Relaxed structures from a DFT study of these cases:
- Si3H8 adsorbed on bare Ge(100), with buckled dimers (p(2×2))
- the reaction Si3H8 → SiH(SiH3)2* + H* on bare Ge(100), with buckled dimers (p(2×2))
- the reaction Si3H8 → Si2H5* + SiH3* on bare Ge(100), with buckled dimers (p(2×2))
- the reaction Si3H8 → SiH2(SiH3)* + SiH3* on bare Ge(100), with buckled dimers (p(2×2))

They can include metastable forms and reference structures, such as a clean host or a free molecule. Learned potentials proposed many of the starting structures, and made any amorphous part.

A slab (Ge56H24Si3), relaxed in r2SCAN+rVV10 with the first 32 atoms held:
83
Lattice="11.3135 0 0 0 11.3135 0 0 0 30" pbc="T T F"
H 3.683 0.842 6.007
H 9.322 0.855 6
H 4.815 1.974 6.007
H 10.459 1.992 6
H 0.855 3.665 6
H 6.498 3.683 6.007
H 1.992 4.802 6
H 7.63 4.815 6.007
H 3.665 6.511 6
H 9.34 6.498 6.007
H 4.802 7.648 6
H 10.472 7.63 6.007
H 0.842 9.34 6.007
H 6.511 9.322 6
H 1.974 10.472 6.007
H 7.648 10.459 6
Ge 2.828 0 6.938
Ge 8.485 0 6.938
Ge 0 2.828 6.938
Ge 5.657 2.828 6.938
Ge 2.828 5.657 6.938
Ge 8.485 5.657 6.938
Ge 0 8.485 6.938
Ge 5.657 8.485 6.938
Ge 1.414 1.414 8.352
Ge 7.071 1.414 8.352
Ge 4.243 4.243 8.352
Ge 9.899 4.243 8.352
Ge 1.414 7.071 8.352
Ge 7.071 7.071 8.352
Ge 4.243 9.899 8.352
Ge 9.899 9.899 8.352
Ge 11.297 0.016 9.754
Ge 8.528 2.785 9.758
Ge 2.787 2.87 9.762
Ge 0.014 5.648 9.758
Ge 5.651 5.663 9.762
Ge 2.873 8.441 9.758
Ge 8.444 8.526 9.763
Ge 5.666 11.3 9.759
Ge 4.226 1.43 11.081
Ge 7.097 4.217 11.085
Ge 9.884 7.087 11.081
Ge 1.428 9.885 11.063
Ge 9.917 1.397 11.266
Ge 1.391 4.261 11.265
Ge 4.263 7.05 11.263
Ge 7.053 9.923 11.265
Ge 2.807 0.003 12.453
Ge 5.649 2.826 12.463
Ge 8.489 5.664 12.463
Ge 11.31 8.506 12.453
Ge 8.472 0.018 12.729
Ge 11.295 2.842 12.73
Ge 2.83 5.651 12.718
Ge 5.663 8.484 12.718
Ge 4.24 4.082 14.023
Ge 7.233 7.074 14.021
Ge 1.42 7.222 14.023
Ge 4.093 9.895 14.022
Ge 1.565 1.46 14.058
Ge 7.103 1.597 14.082
Ge 9.718 4.211 14.082
Ge 9.854 9.75 14.057
Ge 4.959 0.716 14.831
Ge 10.599 6.356 14.832
Ge 0.661 10.653 14.865
Ge 6.288 5.027 15.027
H 4.276 7.043 15.183
Ge 2.376 8.939 15.592
Ge 3.278 2.406 15.651
Ge 8.907 8.037 15.65
Ge 8.051 3.264 15.754
H 5.597 5.722 16.602
Si 4.455 6.867 16.642
H 1.663 5.35 16.771
H 5.975 9.659 16.769
Si 2.667 5.834 17.754
Si 5.491 8.655 17.752
H 3.162 4.694 18.564
H 2.043 6.841 18.649
H 6.633 8.159 18.561
H 4.487 9.278 18.649

A slab (Ge56H24Si3), relaxed in r2SCAN+rVV10 with the first 32 atoms held:
83
Lattice="11.3135 0 0 0 11.3135 0 0 0 30" pbc="T T F"
H 3.683 0.842 6.007
H 9.322 0.855 6
H 4.815 1.974 6.007
H 10.459 1.992 6
H 0.855 3.665 6
H 6.498 3.683 6.007
H 1.992 4.802 6
H 7.63 4.815 6.007
H 3.665 6.511 6
H 9.34 6.498 6.007
H 4.802 7.648 6
H 10.472 7.63 6.007
H 0.842 9.34 6.007
H 6.511 9.322 6
H 1.974 10.472 6.007
H 7.648 10.459 6
Ge 2.828 0 6.938
Ge 8.485 0 6.938
Ge 0 2.828 6.938
Ge 5.657 2.828 6.938
Ge 2.828 5.657 6.938
Ge 8.485 5.657 6.938
Ge 0 8.485 6.938
Ge 5.657 8.485 6.938
Ge 1.414 1.414 8.352
Ge 7.071 1.414 8.352
Ge 4.243 4.243 8.352
Ge 9.899 4.243 8.352
Ge 1.414 7.071 8.352
Ge 7.071 7.071 8.352
Ge 4.243 9.899 8.352
Ge 9.899 9.899 8.352
Ge 11.295 0.027 9.753
Ge 8.519 2.796 9.763
Ge 2.791 2.859 9.761
Ge 0.017 5.649 9.752
Ge 5.658 5.657 9.77
Ge 2.876 8.438 9.757
Ge 8.44 8.526 9.756
Ge 5.66 11.298 9.761
Ge 4.236 1.435 11.099
Ge 7.094 4.217 11.116
Ge 9.862 7.067 11.066
Ge 1.429 9.891 11.051
Ge 1.403 4.263 11.247
Ge 9.914 1.409 11.261
Ge 4.268 7.05 11.263
Ge 7.043 9.915 11.258
Ge 11.291 8.508 12.396
Ge 5.627 2.842 12.502
Ge 8.49 5.671 12.488
Ge 2.825 11.285 12.465
Ge 8.453 0.027 12.706
Ge 11.296 2.872 12.712
Ge 2.87 5.615 12.71
Ge 5.708 8.432 12.731
Ge 1.354 7.154 13.902
Ge 1.593 1.512 14.019
Ge 9.809 9.729 14.005
Ge 4.221 9.935 14.037
Ge 7.139 1.622 14.087
Ge 4.308 4.138 14.094
Ge 9.716 4.213 14.08
Ge 7.228 7.013 14.077
Ge 0.54 10.782 14.769
Ge 4.997 0.788 14.869
Ge 10.601 6.338 14.946
Ge 2.258 9.025 15.214
Ge 6.242 5.102 15.289
Ge 3.27 2.437 15.651
Ge 8.047 3.3 15.745
Ge 8.88 8.083 15.682
H 2.322 5.322 16.563
H 0.028 5.977 16.803
H 4.587 7.21 16.978
Si 5.446 6.039 17.323
Si 1.421 6.107 17.442
Si 1.954 8.392 17.5
H 0.757 9.118 18.011
H 4.609 5.1 18.119
H 6.544 6.535 18.195
H 3.093 8.663 18.411
H 1.278 5.449 18.766

A slab (Ge56H24Si3), relaxed in r2SCAN+rVV10 with the first 32 atoms held:
83
Lattice="11.3135 0 0 0 11.3135 0 0 0 30" pbc="T T F"
H 3.683 0.842 6.007
H 9.322 0.855 6
H 4.815 1.974 6.007
H 10.459 1.992 6
H 0.855 3.665 6
H 6.498 3.683 6.007
H 1.992 4.802 6
H 7.63 4.815 6.007
H 3.665 6.511 6
H 9.34 6.498 6.007
H 4.802 7.648 6
H 10.472 7.63 6.007
H 0.842 9.34 6.007
H 6.511 9.322 6
H 1.974 10.472 6.007
H 7.648 10.459 6
Ge 2.828 0 6.938
Ge 8.485 0 6.938
Ge 0 2.828 6.938
Ge 5.657 2.828 6.938
Ge 2.828 5.657 6.938
Ge 8.485 5.657 6.938
Ge 0 8.485 6.938
Ge 5.657 8.485 6.938
Ge 1.414 1.414 8.352
Ge 7.071 1.414 8.352
Ge 4.243 4.243 8.352
Ge 9.899 4.243 8.352
Ge 1.414 7.071 8.352
Ge 7.071 7.071 8.352
Ge 4.243 9.899 8.352
Ge 9.899 9.899 8.352
Ge 11.302 0.019 9.755
Ge 8.527 2.789 9.761
Ge 2.789 2.867 9.763
Ge 0.015 5.647 9.756
Ge 5.642 5.667 9.756
Ge 2.867 8.447 9.763
Ge 8.443 8.525 9.761
Ge 5.668 11.294 9.756
Ge 4.224 1.417 11.078
Ge 7.084 4.224 11.075
Ge 9.885 7.088 11.075
Ge 1.431 9.896 11.078
Ge 9.921 1.399 11.265
Ge 1.396 4.262 11.262
Ge 4.26 7.051 11.261
Ge 7.048 9.915 11.265
Ge 5.656 2.808 12.446
Ge 8.485 5.656 12.443
Ge 11.312 8.505 12.446
Ge 2.827 0 12.484
Ge 8.485 0 12.715
Ge 11.308 2.844 12.726
Ge 2.828 5.657 12.72
Ge 5.662 8.47 12.726
Ge 4.252 4.071 14.004
Ge 9.714 4.234 14.029
Ge 7.257 7.081 14.029
Ge 1.405 7.244 14.004
Ge 1.566 1.46 14.071
Ge 7.118 1.578 14.056
Ge 9.852 9.736 14.056
Ge 4.091 9.854 14.071
Ge 4.996 0.671 14.842
Ge 0.661 10.642 14.842
Ge 6.349 4.974 14.938
Ge 10.622 6.34 14.94
H 1.431 4.356 15.391
H 4.23 6.974 15.402
Ge 3.326 2.382 15.633
Ge 2.332 8.933 15.634
Ge 8.088 3.245 15.708
Ge 8.882 8.069 15.708
H 5.653 5.52 16.682
H 0.006 5.794 16.68
Si 1.102 4.69 16.789
Si 4.559 6.624 16.796
H 0.405 3.573 17.471
H 5.257 7.735 17.488
Si 2.829 5.655 18.052
H 3.42 4.606 18.924
H 2.235 6.704 18.923

A slab (Ge56H24Si3), relaxed in r2SCAN+rVV10 with the first 32 atoms held:
83
Lattice="11.3135 0 0 0 11.3135 0 0 0 30" pbc="T T F"
H 3.683 0.842 6.007
H 9.322 0.855 6
H 4.815 1.974 6.007
H 10.459 1.992 6
H 0.855 3.665 6
H 6.498 3.683 6.007
H 1.992 4.802 6
H 7.63 4.815 6.007
H 3.665 6.511 6
H 9.34 6.498 6.007
H 4.802 7.648 6
H 10.472 7.63 6.007
H 0.842 9.34 6.007
H 6.511 9.322 6
H 1.974 10.472 6.007
H 7.648 10.459 6
Ge 2.828 0 6.938
Ge 8.485 0 6.938
Ge 0 2.828 6.938
Ge 5.657 2.828 6.938
Ge 2.828 5.657 6.938
Ge 8.485 5.657 6.938
Ge 0 8.485 6.938
Ge 5.657 8.485 6.938
Ge 1.414 1.414 8.352
Ge 7.071 1.414 8.352
Ge 4.243 4.243 8.352
Ge 9.899 4.243 8.352
Ge 1.414 7.071 8.352
Ge 7.071 7.071 8.352
Ge 4.243 9.899 8.352
Ge 9.899 9.899 8.352
Ge 2.788 2.864 9.749
Ge 11.308 0.014 9.762
Ge 8.499 2.796 9.755
Ge 0.006 5.655 9.767
Ge 5.632 5.674 9.76
Ge 2.868 8.452 9.754
Ge 8.455 8.516 9.765
Ge 5.695 11.284 9.761
Ge 4.239 1.421 11.047
Ge 7.087 4.252 11.092
Ge 9.888 7.096 11.111
Ge 1.421 9.862 11.093
Ge 9.89 1.397 11.232
Ge 1.405 4.26 11.248
Ge 4.258 7.074 11.254
Ge 7.074 9.899 11.283
Ge 2.857 0.012 12.437
Ge 5.587 2.853 12.449
Ge 8.445 5.706 12.482
Ge 11.277 8.528 12.508
Ge 11.263 2.848 12.666
Ge 2.801 5.688 12.7
Ge 5.704 8.44 12.742
Ge 8.534 11.294 12.737
Ge 1.372 1.28 13.926
Ge 7.062 1.552 13.96
Ge 9.758 4.274 14.027
Ge 4.443 4.405 14.035
Ge 1.42 7.233 14.045
Ge 4.055 9.775 14.018
Ge 7.145 6.967 14.121
Ge 9.937 9.783 14.145
Ge 5.062 0.509 14.831
Ge 3.353 2.356 14.835
Ge 10.582 6.417 14.839
Ge 7.796 3.498 15.31
Ge 0.618 10.705 15.326
Ge 8.872 8.052 15.624
Ge 6.052 5.338 15.717
Ge 2.405 8.877 15.658
H 0.632 3.399 16.529
H 9.528 1.233 16.577
H 2.824 2.474 16.763
Si 8.679 2.307 17.161
Si 1.423 2.519 17.429
Si 0.702 0.292 17.552
H 7.606 1.664 17.966
H 9.529 3.132 18.065
H 1.808 10.909 18.271
H 10.806 0.213 18.411
H 1.68 3.219 18.715

A slab (Ge56H24Si3), relaxed in r2SCAN+rVV10 with the first 32 atoms held:
83
Lattice="11.3135 0 0 0 11.3135 0 0 0 30" pbc="T T F"
H 3.683 0.842 6.007
H 9.322 0.855 6
H 4.815 1.974 6.007
H 10.459 1.992 6
H 0.855 3.665 6
H 6.498 3.683 6.007
H 1.992 4.802 6
H 7.63 4.815 6.007
H 3.665 6.511 6
H 9.34 6.498 6.007
H 4.802 7.648 6
H 10.472 7.63 6.007
H 0.842 9.34 6.007
H 6.511 9.322 6
H 1.974 10.472 6.007
H 7.648 10.459 6
Ge 2.828 0 6.938
Ge 8.485 0 6.938
Ge 0 2.828 6.938
Ge 5.657 2.828 6.938
Ge 2.828 5.657 6.938
Ge 8.485 5.657 6.938
Ge 0 8.485 6.938
Ge 5.657 8.485 6.938
Ge 1.414 1.414 8.352
Ge 7.071 1.414 8.352
Ge 4.243 4.243 8.352
Ge 9.899 4.243 8.352
Ge 1.414 7.071 8.352
Ge 7.071 7.071 8.352
Ge 4.243 9.899 8.352
Ge 9.899 9.899 8.352
Ge 11.3 0.017 9.755
Ge 8.529 2.787 9.759
Ge 2.787 2.868 9.762
Ge 0.011 5.649 9.757
Ge 5.65 5.666 9.76
Ge 2.871 8.444 9.759
Ge 8.441 8.526 9.762
Ge 5.667 11.296 9.755
Ge 4.224 1.42 11.075
Ge 7.099 4.225 11.081
Ge 9.882 7.091 11.08
Ge 1.433 9.891 11.07
Ge 9.914 1.392 11.264
Ge 1.391 4.264 11.259
Ge 4.264 7.053 11.26
Ge 7.046 9.917 11.266
Ge 5.658 2.815 12.44
Ge 11.312 8.508 12.447
Ge 2.821 -0.001 12.472
Ge 8.491 5.663 12.469
Ge 8.472 0.003 12.725
Ge 11.301 2.839 12.717
Ge 2.83 5.657 12.709
Ge 5.658 8.479 12.729
Ge 4.241 4.069 13.994
Ge 7.24 7.084 14.043
Ge 1.419 7.24 14.003
Ge 1.558 1.462 14.053
Ge 7.095 1.581 14.063
Ge 9.721 4.204 14.06
Ge 9.848 9.736 14.057
Ge 4.089 9.873 14.066
Ge 4.952 0.709 14.844
Ge 0.656 10.651 14.838
Ge 10.635 6.323 14.886
Ge 6.323 4.982 14.952
H 4.009 6.77 15.402
Ge 3.271 2.419 15.638
Ge 2.336 8.944 15.621
Ge 8.062 3.245 15.72
Ge 8.912 8.037 15.69
H 0.338 5.599 16.636
H 5.627 5.569 16.69
Si 4.53 6.68 16.779
H 5.289 7.894 17.162
Si 0.724 6.193 17.976
H 0.329 7.619 17.972
Si 3.014 5.904 18.398
H 3.281 4.465 18.649
H 11.242 5.452 18.988
H 3.299 6.655 19.653

A slab (Ge56H24Si3), relaxed in r2SCAN+rVV10 with the first 32 atoms held:
83
Lattice="11.3135 0 0 0 11.3135 0 0 0 30" pbc="T T F"
H 3.683 0.842 6.007
H 9.322 0.855 6
H 4.815 1.974 6.007
H 10.459 1.992 6
H 0.855 3.665 6
H 6.498 3.683 6.007
H 1.992 4.802 6
H 7.63 4.815 6.007
H 3.665 6.511 6
H 9.34 6.498 6.007
H 4.802 7.648 6
H 10.472 7.63 6.007
H 0.842 9.34 6.007
H 6.511 9.322 6
H 1.974 10.472 6.007
H 7.648 10.459 6
Ge 2.828 0 6.938
Ge 8.485 0 6.938
Ge 0 2.828 6.938
Ge 5.657 2.828 6.938
Ge 2.828 5.657 6.938
Ge 8.485 5.657 6.938
Ge 0 8.485 6.938
Ge 5.657 8.485 6.938
Ge 1.414 1.414 8.352
Ge 7.071 1.414 8.352
Ge 4.243 4.243 8.352
Ge 9.899 4.243 8.352
Ge 1.414 7.071 8.352
Ge 7.071 7.071 8.352
Ge 4.243 9.899 8.352
Ge 9.899 9.899 8.352
Ge 11.309 0 9.765
Ge 8.519 2.794 9.757
Ge 2.796 2.866 9.759
Ge 0.017 5.647 9.756
Ge 5.632 5.673 9.756
Ge 2.869 8.442 9.766
Ge 8.445 8.532 9.755
Ge 5.667 11.299 9.758
Ge 4.23 1.426 11.085
Ge 7.071 4.228 11.068
Ge 9.889 7.099 11.063
Ge 1.434 9.869 11.105
Ge 9.913 1.394 11.247
Ge 1.415 4.269 11.255
Ge 4.256 7.055 11.276
Ge 7.044 9.911 11.262
Ge 8.437 5.715 12.397
Ge 2.826 0.009 12.482
Ge 5.634 2.845 12.457
Ge 11.312 8.467 12.493
Ge 0.015 2.819 12.681
Ge 2.842 5.642 12.748
Ge 5.666 8.477 12.739
Ge 8.5 11.295 12.71
Ge 9.789 4.325 13.879
Ge 7.032 1.497 14.02
Ge 7.228 7.062 14.042
Ge 1.553 1.451 14.073
Ge 4.274 4.093 14.058
Ge 1.453 7.222 14.081
Ge 9.856 9.729 14.081
Ge 4.085 9.862 14.073
Ge 0.683 10.615 14.842
Ge 4.888 0.704 14.885
Ge 10.63 6.36 14.95
Ge 7.938 3.445 15.232
Ge 6.143 5.196 15.231
Ge 3.243 2.441 15.669
Ge 8.859 8.056 15.697
Ge 2.376 8.936 15.678
H 11.069 5.439 16.699
H 9.934 1.834 17.13
Si 9.032 3.009 17.302
Si 5.661 5.676 17.508
H 4.686 6.796 17.593
Si 10.378 4.83 17.929
H 5.083 4.48 18.174
H 6.902 6.064 18.229
H 8.115 2.736 18.443
H 9.615 5.944 18.537
H 0.195 4.44 18.811

A slab (Ge56H24Si3), relaxed in r2SCAN+rVV10 with the first 32 atoms held:
83
Lattice="11.3135 0 0 0 11.3135 0 0 0 30" pbc="T T F"
H 3.683 0.842 6.007
H 9.322 0.855 6
H 4.815 1.974 6.007
H 10.459 1.992 6
H 0.855 3.665 6
H 6.498 3.683 6.007
H 1.992 4.802 6
H 7.63 4.815 6.007
H 3.665 6.511 6
H 9.34 6.498 6.007
H 4.802 7.648 6
H 10.472 7.63 6.007
H 0.842 9.34 6.007
H 6.511 9.322 6
H 1.974 10.472 6.007
H 7.648 10.459 6
Ge 2.828 0 6.938
Ge 8.485 0 6.938
Ge 0 2.828 6.938
Ge 5.657 2.828 6.938
Ge 2.828 5.657 6.938
Ge 8.485 5.657 6.938
Ge 0 8.485 6.938
Ge 5.657 8.485 6.938
Ge 1.414 1.414 8.352
Ge 7.071 1.414 8.352
Ge 4.243 4.243 8.352
Ge 9.899 4.243 8.352
Ge 1.414 7.071 8.352
Ge 7.071 7.071 8.352
Ge 4.243 9.899 8.352
Ge 9.899 9.899 8.352
Ge 11.307 0.005 9.762
Ge 8.522 2.791 9.756
Ge 2.787 2.869 9.758
Ge 0.014 5.648 9.757
Ge 5.643 5.671 9.76
Ge 2.873 8.44 9.762
Ge 8.444 8.528 9.759
Ge 5.665 11.301 9.758
Ge 4.221 1.429 11.077
Ge 7.085 4.223 11.076
Ge 9.883 7.089 11.074
Ge 1.437 9.874 11.089
Ge 9.915 1.398 11.252
Ge 1.404 4.27 11.261
Ge 4.262 7.055 11.273
Ge 7.043 9.912 11.261
Ge 5.617 2.855 12.444
Ge 8.457 5.693 12.435
Ge 2.822 0.007 12.472
Ge 11.302 8.487 12.474
Ge 0.007 2.823 12.704
Ge 2.839 5.646 12.735
Ge 5.666 8.482 12.738
Ge 8.488 11.31 12.706
Ge 7.017 1.517 13.997
Ge 9.799 4.297 13.986
Ge 7.215 7.05 14.04
Ge 1.564 1.455 14.07
Ge 4.267 4.105 14.051
Ge 1.459 7.231 14.062
Ge 9.862 9.757 14.071
Ge 4.081 9.868 14.062
Ge 4.888 0.708 14.868
Ge 10.617 6.423 14.851
Ge 0.691 10.627 14.853
Ge 6.123 5.205 15.249
Ge 7.894 3.427 15.283
Ge 3.252 2.446 15.667
Ge 8.881 8.053 15.653
Ge 2.386 8.932 15.67
H 5.691 8.886 16.619
H 9.677 1.681 17.251
Si 8.617 2.71 17.427
Si 5.497 5.81 17.48
H 4.078 5.397 17.669
Si 5.704 8.114 17.893
H 7.484 2.114 18.18
H 9.175 3.854 18.191
H 6.315 5.059 18.473
H 6.978 8.399 18.601
H 4.573 8.583 18.735

A slab (Ge56H24Si3), relaxed in r2SCAN+rVV10 with the first 32 atoms held:
83
Lattice="11.3135 0 0 0 11.3135 0 0 0 30" pbc="T T F"
H 3.683 0.842 6.007
H 9.322 0.855 6
H 4.815 1.974 6.007
H 10.459 1.992 6
H 0.855 3.665 6
H 6.498 3.683 6.007
H 1.992 4.802 6
H 7.63 4.815 6.007
H 3.665 6.511 6
H 9.34 6.498 6.007
H 4.802 7.648 6
H 10.472 7.63 6.007
H 0.842 9.34 6.007
H 6.511 9.322 6
H 1.974 10.472 6.007
H 7.648 10.459 6
Ge 2.828 0 6.938
Ge 8.485 0 6.938
Ge 0 2.828 6.938
Ge 5.657 2.828 6.938
Ge 2.828 5.657 6.938
Ge 8.485 5.657 6.938
Ge 0 8.485 6.938
Ge 5.657 8.485 6.938
Ge 1.414 1.414 8.352
Ge 7.071 1.414 8.352
Ge 4.243 4.243 8.352
Ge 9.899 4.243 8.352
Ge 1.414 7.071 8.352
Ge 7.071 7.071 8.352
Ge 4.243 9.899 8.352
Ge 9.899 9.899 8.352
Ge 11.302 0.018 9.755
Ge 8.522 2.797 9.761
Ge 2.785 2.869 9.765
Ge 0.016 5.632 9.756
Ge 5.644 5.667 9.759
Ge 2.874 8.446 9.756
Ge 8.452 8.519 9.757
Ge 5.657 11.31 9.763
Ge 4.213 1.434 11.103
Ge 7.083 4.232 11.089
Ge 9.885 7.07 11.07
Ge 1.436 9.889 11.063
Ge 7.055 9.917 11.244
Ge 9.929 1.417 11.257
Ge 1.395 4.253 11.276
Ge 4.252 7.04 11.261
Ge 0.059 8.433 12.403
Ge 2.805 -0.001 12.484
Ge 5.666 2.825 12.482
Ge 8.505 5.634 12.462
Ge 8.48 0.018 12.683
Ge 2.819 5.658 12.736
Ge 5.64 8.504 12.697
Ge 11.302 2.839 12.756
Ge 9.985 9.793 13.886
Ge 7.15 7.041 14.011
Ge 1.412 7.223 14.045
Ge 4.069 9.859 14.048
Ge 1.573 1.447 14.09
Ge 7.108 1.561 14.065
Ge 4.197 4.074 14.074
Ge 9.748 4.27 14.069
Ge 4.979 0.66 14.867
Ge 6.345 4.902 14.867
Ge 0.722 10.617 14.951
Ge 10.846 6.152 15.216
Ge 9.09 7.947 15.235
Ge 3.281 2.372 15.703
Ge 8.071 3.263 15.665
Ge 2.425 8.855 15.684
H 9.265 0.684 16.587
H 11.156 5.854 16.697
H 11.307 10.762 16.845
H 6.2 10.877 16.766
H 5.513 8.575 17.002
Si 8.661 8.97 17.352
Si 9.902 10.956 17.432
Si 6.415 9.618 17.555
H 9.021 8.098 18.505
H 10.136 0.177 18.799
H 6.044 9.898 18.965

A slab (Ge56H24Si3), relaxed in r2SCAN+rVV10 with the first 32 atoms held:
83
Lattice="11.3135 0 0 0 11.3135 0 0 0 30" pbc="T T F"
H 3.683 0.842 6.007
H 9.322 0.855 6
H 4.815 1.974 6.007
H 10.459 1.992 6
H 0.855 3.665 6
H 6.498 3.683 6.007
H 1.992 4.802 6
H 7.63 4.815 6.007
H 3.665 6.511 6
H 9.34 6.498 6.007
H 4.802 7.648 6
H 10.472 7.63 6.007
H 0.842 9.34 6.007
H 6.511 9.322 6
H 1.974 10.472 6.007
H 7.648 10.459 6
Ge 2.828 0 6.938
Ge 8.485 0 6.938
Ge 0 2.828 6.938
Ge 5.657 2.828 6.938
Ge 2.828 5.657 6.938
Ge 8.485 5.657 6.938
Ge 0 8.485 6.938
Ge 5.657 8.485 6.938
Ge 1.414 1.414 8.352
Ge 7.071 1.414 8.352
Ge 4.243 4.243 8.352
Ge 9.899 4.243 8.352
Ge 1.414 7.071 8.352
Ge 7.071 7.071 8.352
Ge 4.243 9.899 8.352
Ge 9.899 9.899 8.352
Ge 11.311 0 9.766
Ge 8.52 2.794 9.757
Ge 2.795 2.866 9.759
Ge 0.017 5.647 9.756
Ge 5.632 5.673 9.756
Ge 2.868 8.442 9.766
Ge 8.446 8.531 9.755
Ge 5.666 11.3 9.758
Ge 4.228 1.427 11.085
Ge 7.072 4.228 11.068
Ge 9.89 7.098 11.064
Ge 1.435 9.868 11.108
Ge 9.918 1.398 11.247
Ge 1.415 4.269 11.257
Ge 4.253 7.052 11.276
Ge 7.044 9.911 11.26
Ge 8.438 5.714 12.399
Ge 2.826 0.009 12.486
Ge 5.633 2.846 12.454
Ge 0 8.463 12.494
Ge 0.017 2.823 12.69
Ge 5.664 8.474 12.732
Ge 8.504 11.297 12.701
Ge 2.838 5.641 12.753
Ge 9.785 4.326 13.89
Ge 7.036 1.495 14.007
Ge 7.224 7.062 14.037
Ge 1.558 1.454 14.082
Ge 4.276 4.092 14.059
Ge 1.444 7.216 14.092
Ge 9.857 9.733 14.073
Ge 4.086 9.852 14.07
Ge 0.682 10.618 14.842
Ge 4.901 0.688 14.868
Ge 10.61 6.375 14.96
Ge 7.932 3.433 15.236
Ge 6.145 5.195 15.23
Ge 3.271 2.422 15.668
Ge 8.842 8.077 15.691
Ge 2.373 8.937 15.678
H 0.672 3.591 16.596
H 10.747 5.63 16.847
Si 8.94 3.009 17.356
Si 10.944 4.228 17.441
H 9.338 1.578 17.476
Si 5.67 5.706 17.503
H 4.68 6.814 17.564
H 5.11 4.518 18.199
H 6.909 6.128 18.207
H 8.076 3.357 18.515
H 0.171 4.479 18.802
